## TaN$_2$ (space group C2/m)
r2SCAN+rVV10 results
magnetization M: 0.00 μB/atom

## GaFeMg (space group C2/m)
DFT-r2SCAN results
remark: the magnetic order is undecided
magnetization M: 0.00 μB/atom